First-principles data

r²SCAN on HSE06 geometries run on 4H-silicon carbide (space group P63mc, hexagonal), nickel dopant on a silicon site (Ni(Si)), 4H polytype, charge -1, spin 3/2, on the hexagonal site of Si, about C3v symmetry, nucleus: Ni with 4 C at 1.97 to 1.99 Å, part of the defect and with the most spin (remark: not checked against measurements) finished: quadrupole coupling eQVzz/h of ⁶¹Ni = 1.23 MHz
HSE06 run on gallium nitride (GaN), nickel interstitial (Ni(i)), charge +1, spin 1/2, about Cs symmetry, nucleus: Ni with 3 N at 1.92 to 1.98 Å and 6 Ga at 2.31 to 2.46 Å, part of the defect and with the most spin (remark: not checked against measurements) finished: quadrupole coupling eQVzz/h of ⁶¹Ni = -58.7 MHz, field-gradient asymmetry η = 0.05